RPBE at r2SCAN's lattice run on MgO (Fm-3m), Ti on Mg's site next to interstitial H, charge +1, C3v symmetry finished: H–Ti bond length at the defect = 1.567 Å